Simulation summary

| Compound | Space group | Case | Method | Remark | Result |
|---|---|---|---|---|---|
| Si₀.₆₂₅Ge₀.₃₇₅/Si₀.₁₂₅Ge₀.₈₇₅ interface grown on Si(001) | - | - | HSE06 + spin-orbit coupling | - | conduction band step from the first layer to the second layer 0.206 eV; valence band step from the second layer to the first layer -0.528 eV; theoretical bandgap of the first layer 0.856 eV; theoretical bandgap of the second layer 0.534 eV |
| rhombohedral CaCO₃ (101̄4)/orthorhombic MgSiN₂ (010) interface | - | - | r2SCAN+rVV10 | - | work of separation W_sep 0.959 J/m^2; shortest film–substrate distance 1.98 Å; potential step due to the interface dipole 0.236 eV |
| a-Ho₀.₆Si₀.₄O₁.₇ gate dielectric on 4H-SiC | - | - | r2SCAN with hybrid band edges | a learned potential made the glass; 4f levels left out | hole barrier height 2.44 eV |
| Fe3Al | Fm-3m | (210) surface | r2SCAN meta-GGA | - | E_vac − EF 4.31 eV |
| ZrSi/SiGe (110) | - | - | r2SCAN meta-GGA | - | interfacial energy γ 1.29 J/m^2 |
| AlCd gate on a-SiO₂ | - | - | r2SCAN with HSE06 band edges | a learned potential made the glass; doubtful | p-type SBH 5.24 eV |
| Pnma PbBr2(100) on Fm-3m KCl(100) | - | - | r2SCAN+rVV10 | - | work of separation W_sep 0.129 J/m^2; shortest film–substrate distance 3.18 Å; potential step due to the interface dipole 0.780 eV |
| monoclinic MgMoO₄ (110)/tetragonal AlGaAs₂ (100) [zincblende (110)] interface | - | - | r2SCAN+rVV10 | - | work of separation W_sep 0.618 J/m^2; shortest film–substrate distance 1.81 Å; potential step due to the interface dipole -1.64 eV |
| monolayer WSSe (S side down) on Rh(100) | - | - | r2SCAN+rVV10 | - | unrelaxed W_sep 1.48 J/m^2; interfacial separation d_int 2.17 Å; WF of the contact 5.20 eV; ΔE_vac on adding the sheet -1.12 eV |
| PbFCl-type LaSF (101)/cubic SrTiO₃ (100) interface, lattice match 2 | - | - | r2SCAN+rVV10 | - | work of separation W_sep 0.996 J/m^2; shortest film–substrate distance 2.19 Å; potential step due to the interface dipole 0.395 eV |
| fcc Pt (100)/monoclinic Li₃TaO₄ (001) interface | - | - | r2SCAN+rVV10 | this method failed a lab check: work of separation | work of separation W_sep 1.19 J/m^2 |
| bcc K (100)/orthorhombic Rh₂O₃ (100) interface | - | - | r2SCAN+rVV10 | this method failed a lab check: work of separation | work of separation W_sep 1.66 J/m^2 |
| Rh (111)/WO₃ (010) | - | - | r2SCAN+rVV10 | - | equilibrium interface separation deq 1.86 Å |
| In₀.₅₆₂₅Al₀.₄₃₇₅As₀.₃₁₂₅Sb₀.₆₈₇₅/In₀.₅₆₂₅Al₀.₄₃₇₅Sb interface grown on In₀.₅₆₂₅Al₀.₄₃₇₅As₀.₃₁₂₅Sb₀.₆₈₇₅(001) | - | - | HSE06 + spin-orbit coupling | - | conduction band step from the first layer to the second layer 0.345 eV; valence band step from the second layer to the first layer -0.207 eV; theoretical bandgap of the first layer 0.799 eV; theoretical bandgap of the second layer 0.937 eV |
| hexagonal WB₂ (101̄2)/tetragonal Ba₂SnO₄ (001) interface | - | - | r2SCAN+rVV10 | this method failed a lab check: work of separation | work of separation W_sep 1.34 J/m^2 |
| Im-3m Na(110) on P-3m1 CaZn2As2(0001) | - | - | r2SCAN+rVV10 with HSE06 band edges | this method failed a lab check: a barrier's change between two metals on one substrate | n-type SBH 0.488 eV; p-type SBH 0.726 eV |